Calculated properties

DFT-HSE06 run on Mg4HfAg5 [P4/mmm], (101) surface, 12.5 Å film finished: density of states within about 0.2 eV of the Fermi level = 0.373 states/eV per atom
DFT (LDA) run on La3NiInS7 [P6_3, #173] (remark: not the ground state; doubtful: it includes the strain energy of another functional's geometry) finished: formation energy = -1.62 eV/atom
DFT-r2SCAN run on ordered Ge0.7Si0.3 [I-4m2, #119], neutral Ge-site vacancy (VGe) (site 3 of 4), 50-atom cell finished: mean outward shift of the defect site's first shell of neighbours = -0.294 Å, largest shift of a host atom = 0.396 Å
rMS-RPBEl run on Hf3AlN2 [P6_3/mmc, #194], substitutional Ge impurity at the Al site (GeAl), 1 in 8 finished: density of states within about 0.4 eV of the Fermi level = 0.310 states/eV per atom